Simulation summary

## A-lanthanum(III) oxide, Zr–vacancy complex (Zr_La–v_O), charge -2, spin 3/2, on the O site with 4 La at a mean 2.39 Å, about C3v symmetry
PBEsol on HSE06 geometries results
combined contribution of all lanthanum atoms to the net spin magnetisation: 1.74 electrons
combined contribution of all oxygen atoms to the net spin magnetisation: 0.90 electrons
combined contribution of all zirconium atoms to the net spin magnetisation: 0.36 electrons